First-principles data

We ran SevenNet-l3i5 (machine-learned potential) on orthorhombic TaNbN2 (space group Imm2) (remark: without LO-TO splitting) and found that its maximum zone-center phonon frequency (no LO-TO splitting) is 484 cm-1.
When monoclinic Hf2CuGe (space group P2_1/m) is calculated with PBEsol (remark: without LO-TO splitting), the maximum zone-center phonon frequency (no LO-TO splitting) is 261 cm-1.
We ran PBEsol on tetragonal VCuAl (space group P4/nmm) (remark: without LO-TO splitting) and found that its maximum zone-center phonon frequency (no LO-TO splitting) is 327 cm-1.
We ran PET-MAD-S 1.6 (machine-learned potential) on BaCa6 (space group R-3) (remark: without LO-TO splitting) and found that its maximum zone-center phonon frequency (no LO-TO splitting) is 143 cm-1.
When tetragonal YSc2N3 (space group P4/nmm) is calculated with MACE-MPA-0 (machine-learned potential) (remark: without LO-TO splitting), the maximum zone-center phonon frequency (no LO-TO splitting) is 612 cm-1.
When WCo2Ni (space group I-4m2) is calculated with SevenNet-0 (machine-learned potential) (remark: without LO-TO splitting), the maximum zone-center phonon frequency (no LO-TO splitting) is 223 cm-1.
We ran SevenNet-l3i5 (machine-learned potential) on monoclinic Ta10Nb (space group C2/m) (remark: without LO-TO splitting) and found that its maximum zone-center phonon frequency (no LO-TO splitting) is 169 cm-1.
When rhombohedral Nb2W5 (space group R-3m) is calculated with SevenNet-0 (machine-learned potential) (remark: without LO-TO splitting), the maximum zone-center phonon frequency (no LO-TO splitting) is 203 cm-1.
When orthorhombic HfCo6Zn5 (space group Cmmm) is calculated with PBEsol (remark: without LO-TO splitting), the maximum zone-center phonon frequency (no LO-TO splitting) is 275 cm-1.
We ran PBEsol on monoclinic Mg2AgInSe4 (space group Cm) (remark: without LO-TO splitting) and found that its maximum zone-center phonon frequency (no LO-TO splitting) is 304 cm-1.
When tetragonal CaRhCoP2 (space group I-4m2) is calculated with PET-OMat-S (machine-learned potential) (remark: without LO-TO splitting), the maximum zone-center phonon frequency (no LO-TO splitting) is 350 cm-1.
We ran PBEsol on cubic IrNiCuAl (space group F-43m) (remark: without LO-TO splitting) and found that its maximum zone-center phonon frequency (no LO-TO splitting) is 324 cm-1.